We ran PBEsol ΔSCF on r2SCAN+rVV10 geometries on a surface Hf atom (bonded to 6 O, and to N of the adsorbate; 1.7 Å below the adsorbate-free surface's top heavy atom) beside the adsorbed product of the step O-H* + O-Hf(NEtMe)3* → (O)2Hf(NEtMe)2* + HNEtMe (earlier: Hf(NEtMe)4 binds at O-H and loses NEtMe as HNEtMe) on hydroxylated monoclinic HfO2(-111) surface (2.3 terminal OH/nm², 2.3 bridging OH/nm²) (adsorbate coverage of 0.76 per nm²) (remark: its lab check passed, but had no case like this; the product may have lower forms; less sure for a transition metal in a compound) and found that its core-level Hf 4f7/2 binding-energy shift (relative to the substrate's own line) is -0.01 eV.

When a metal–ferroelectric–metal stack (P4mm BaTiO3 (001) film, TiN (001) electrodes, short-circuited) (16 cation planes thick, ending in TiO2 below and BaO above, rock-salt TiN strained to fit the film, abrupt single-domain model, polarized toward the top interface) is calculated with LDA on r2SCAN+rVV10 geometries (remark: the same calculation in HSE06 missed its lab check; the electrode is strained by up to 6.1%; carriers spilled into the film in r2SCAN+rVV10, so barriers and fields reflect a pinned band edge, not the interface), the electron barrier (interface that the polarization points away from) is -0.06 eV, the electron barrier (interface that the polarization points toward) is -0.24 eV, the hole barrier (interface that the polarization points away from) is 1.83 eV and the hole barrier (interface that the polarization points toward) is 2.01 eV.

When the reaction CH2C(O)O* → CH2* + CO2* on Mo(111) is calculated with harmonic transition-state theory on optB88-vdW//rev-vdW-DF2 (remark: the same calculation in rev-vdW-DF2 missed its lab check on barriers), the log10 of the forward rate constant in s⁻¹ (200 °C) is 1.1, the log10 of the forward rate constant in s⁻¹ (300 °C) is 3.2, the log10 of the forward rate constant in s⁻¹ (400 °C) is 4.8 and the log10 of the backward rate constant in s⁻¹ (300 °C, per site at unit coverages) is 4.2.

When PH2* → PH* + H* on Al/Ni-terminated NiAl(110) is calculated with rev-vdW-DF2 (remark: this method missed its lab check), the activation barrier from the adsorbed reactant is 0.26 eV.

We ran r2SCAN-D4/SMD//B3LYP-D4 on Ge–H bond cleavage in the germanium cluster model GeH(GeH3)2-H by OH⁻ in aqueous solution (2 additional explicit water molecules, 1 M etchant, direct pathway without an adduct, not the lowest path found) (remark: this method missed its lab check; ωB97M-V's barriers for Ge and SiGe are far above those from measured etch rates) and found that its Gibbs energy barrier at 25 °C (largest rise from the reactants or any minimum reached first) is 109.6 kJ/mol.

We ran r2SCAN+rVV10 on an unsupported 4-cation-layer ZrO2 (010) slab cleaved from the monoclinic P21/c phase (clean surface) (remark: not checked against measurements; the film left that phase as it relaxed, and what it became depends on the search) and found that its mean bond length of O bound to 2 cations (at the surface) is 1.99 Å, its mean Bader charge of O bound to 2 cations (at the surface) is -1.24 e, its mean bond length of O bound to 4 cations (at the surface) is 2.24 Å and its mean Bader charge of O bound to 4 cations (at the surface) is -1.38 e.

When a gallium–nitrogen divacancy in wurtzite gallium nitride (net magnetization 0 μB (q = 0), 1 μB (q = -1)) is calculated with DD-r2SCAN, the transition level above valence band (0/-1) is 1.71 eV and the transition level below conduction band (0/-1) is 1.98 eV.

We ran r2SCAN meta-GGA on sulfur on a lattice site next to an oxygen interstitial in silicon-I (charge state 0) (remark: such values missed their lab check; one k-point can split like atoms by about 0.3 eV; the frozen core may make Si's shifts 10 to 20% too large) and found that its initial-state Si 2p binding-energy shift from the perfect crystal (mean over 2 atoms 4.0 Å from the defect's centre, the lower in value of 2 sorts there) is -0.21 eV, its initial-state Si 2p binding-energy shift from the perfect crystal (mean over 2 atoms 4.0 Å from the defect's centre, the higher in value of 2 sorts there) is -0.07 eV, its initial-state Si 2p binding-energy shift from the perfect crystal (mean over 2 atoms 4.5 Å from the defect's centre) is -0.11 eV and its initial-state Si 2p binding-energy shift from the perfect crystal (one atom 4.6 Å from the defect's centre) is -0.02 eV.

We ran DLPNO-CCSD(T)/CBS//B3LYP-D4 plus ωB97M-V/SMD solvation with no outer waters and a literature proton hydration energy on the acid dissociation equilibrium [In(C3H4N2)(H2O)5]³⁺ ⇌ [In(C3H4N2)(OH)(H2O)4]²⁺ + H⁺ in water (ligand, in any protonation state: imidazole) (remark: the same calculation in ωB97M-V/SMD missed its lab check; the method's mean absolute error on like measurements is 4.4 log units) and found that its pKa at 25 °C is 0.6.

When a polar o-phase (Pca21) ZrO2 (100) film with 6 layers of metal ions and vacuum on both sides (polar c direction, nothing adsorbed, each 51 Å² 1×2 cell with 1 O vacancy and 1 Sr in place of Zr, Sr in the top cation plane) is calculated with one-shot HSE06 on r2SCAN+rVV10 orbitals and geometries (remark: the same calculation in r2SCAN+rVV10 missed its lab check; the doped film is only metastable with the dopants in the middle), the segregation energy from the film's middle (negative if favorable) is -1.865 eV per Sr.

We ran DFT-LDA on a (100)-oriented TiO2/SnO2 superlattice in the rutile structure (2 and 2 cation planes in turn, stress-free, space group Pc, the ideal rutile cell's axes, single domain at 0 K and fixed strain) (remark: the same calculation in r2SCAN+rVV10 missed its lab check; the cell is polar, so this may be a frozen ferroelectric's response; undoped rutile TiO2 comes out much too soft) and found that its permittivity between fields of ±1 MV/cm (normal to the layers) is 21.2, its polarization induced by 1 MV/cm (normal to the layers) is 1.79 μC/cm² and its energy density stored at 1 MV/cm (normal to the layers) is 0.90 J/cm³.

We ran DD-r2SCAN on selenium substituting for oxygen in InGaZnO4 (IGZO) (No. 10) (chemically ordered cations, lowest-energy relaxed structure in each charge state) (remark: its two charges lie on unlike sites or axes; not checked against measurements) and found that its transition level above valence band (+2/0) is 1.66 eV, its pressure coefficient of the transition level's height above the valence band (+2/0) is -11 meV/GPa and its pressure coefficient of the transition level's depth below the conduction band (+2/0) is 34 meV/GPa.

We ran RPBE//r2SCAN+rVV10 on the removal of one surface atom as SiCl(g) on OH/4H-SiC(0001) (one adsorbate on each top Si) after OH → Cl substitution at 6.1 nm⁻² (lateral cell area of 0.98 nm²) (remark: not checked against measurements; an upper bound; on the hexagonally stacked one of this polytype's two terraces; the starting surface has a lower form) and found that its removal energy (at the easiest site found, with any ligands taken from the surface) is 7.16 eV.

When the Σ25 (534)[11-2] symmetric tilt grain boundary in CsCl-type RuAl is calculated with DFT (PBEsol) (remark: not checked against measurements), the work of separation is 4.57 J/m².

We ran HSE06 hybrid DFT on gallium-doped Hf0.5Zr0.5O2, monoclinic P21/c polymorph, 6.25% cation-site substitution, 1.56% of O sites vacant as compensation (unstressed, disorder represented by a single Hf15Zr15Ga2O63 quasirandom cell) (remark: not checked against measurements) and found that its calculated band gap (counting any defect levels) is 5.42 eV.

We ran r2SCAN+rVV10 on a 3-atom Mo cluster on the bare InP(110) surface (best structure found, including reacted configurations) (remark: this method missed its lab check; may include a change of the surface itself; an atom lies within the surface; it reacts with the surface, and a lower structure may well be missing) and found that its binding energy per atom against isolated adatoms (positive if bound) is 0.97 eV, its energy per atom relative to the bulk metal is 1.57 eV and its binding energy per atom against free atoms (positive if bound) is 4.42 eV.

We ran LAK on r2SCAN geometries on an In atom (bonded to 5 O; 3.04 Å from the defect) at interstitial H (charge +1; as a hydroxyl; nearest metals In at 2.6 Å, In at 2.6 Å, Zn at 2.7 Å, Zn at 2.8 Å and Zn at 3.0 Å) in a-InZnO (In:Zn = 2:1) (remark: such values missed their lab check, which had only other elements; a learned potential made the glass; includes a lasting rearrangement of the glass) and found that its quadrupole coupling C_Q of ¹¹⁵In is -393 MHz.

When one NO molecule on free-standing monolayer h-BN with a four-atom hole (one N and its three neighbours) whose 6 rim atoms are replaced by O (in its physisorption well on the way in) is calculated with rev-vdW-DF2 on r2SCAN+rVV10 geometries, the net spin moment is 1 μB.

We ran r2SCAN + Boltzmann transport with electron-phonon scattering on L10 TiGa (P4/mmm) (remark: this method missed its lab check) and found that its phonon-limited resistivity at 295 K (along a) is 11.8 μΩ cm, its phonon-limited resistivity at 295 K (along c) is 26.4 μΩ cm, its phonon-limited resistivity at 295 K (from the conductivity's mean over directions) is 14.4 μΩ cm and its electron mean free path at 295 K, as ρλ over the phonon-limited resistivity is 6.61 nm.

We ran r2SCAN-D4/SMD//B3LYP-D4 on SiGe etching by aqueous OH⁻ plus N(CH3)4⁺ (cluster SiH2(GeH3)-GeH3, Si-Ge bond broken) (with 3 extra water molecules treated explicitly, 1 mol L⁻¹ preassembled etchant, via an associative pathway) (remark: this method missed its lab check) and found that its Gibbs energy of the reactant complex relative to the separated reactants (25 °C) is 27.2 kJ/mol, its Gibbs energy of the first intermediate relative to the separated reactants (adduct, 25 °C) is 23.7 kJ/mol, its Gibbs energy of the second intermediate relative to the separated reactants (with the bond broken and a new group on the center, 25 °C) is 16.4 kJ/mol, its Gibbs energy of the third transition state relative to the separated reactants (H transfer, 25 °C) is 12.5 kJ/mol and its Gibbs energy of the product complex relative to the separated reactants (25 °C) is -51.9 kJ/mol.

When the loss of one H atom from adsorbed SiH4 to the Rh(111) surface, leaving SiH3* and H*, at a chlorine precoverage of 7.0 atoms per nm² (simulation cell of 1.01 nm² in the surface plane) is calculated with r2SCAN+rVV10//rev-vdW-DF2 (remark: not checked against measurements; an adsorbed state may be short-lived; it may split as it lands; the slab's lower magnetic state isn't used), the reaction energy (each species adsorbed separately) is -0.21 eV.

We ran harmonic transition-state theory on r2SCAN+rVV10//rev-vdW-DF2 on the reaction CH3NH2* → CH3* + NH2* on Si-terminated IrSi(011) (axes b < a < c) (remark: the same calculation in rev-vdW-DF2 missed its lab check on barriers) and found that its log10 of the forward rate constant in s⁻¹ (200 °C) is -6.7, its log10 of the forward rate constant in s⁻¹ (300 °C) is -3.2, its log10 of the forward rate constant in s⁻¹ (400 °C) is -0.7, its log10 of the backward rate constant in s⁻¹ (300 °C, per site at unit coverages) is -12.0 and its log10 of the reaction probability per collision from the gas (300 °C) is -4.7.

We ran HSE06 hybrid DFT on fluorine substituting for oxygen next to a silicon monovacancy in zircon-type hafnium silicate (ground-state configuration in each charge state) (remark: not checked against measurements) and found that its change in formation energy at a hydrostatic volume change of -1.5% (charge -3, Fermi level at the valence band top) is 199 meV, its change in formation energy at a hydrostatic volume change of +1.5% (charge -3, Fermi level at the valence band top) is -233 meV, its change in formation energy at -2% biaxial strain in the (001) plane (charge -3, Fermi level at the valence band top) is 202 meV, its change in formation energy at +2% biaxial strain in the (001) plane (charge -3, Fermi level at the valence band top) is -345 meV, its change in formation energy at -1% strain under uniaxial stress along [100] in the most favourable orientation (charge -3, Fermi level at the valence band top) is 42 meV and its change in formation energy at +1% strain under uniaxial stress along [100] in the most favourable orientation (charge -3, Fermi level at the valence band top) is -81 meV.

We ran HSE06//r2SCAN+rVV10 on the reaction HF(g) → HF(surface, split or whole) on hydroxylated rutile SnO2(110), with 4.7 terminal OH and 4.7 bridging OH per nm², after adsorbing 1.6 HF per nm² (lateral cell area of 1.29 nm²) (remark: not checked against measurements; sensitive to the slab's thickness) and found that its mean reaction energy (from zero up to this coverage) is -0.89 eV and its mean reaction energy (from 0.8 per nm² up to this coverage) is -0.98 eV.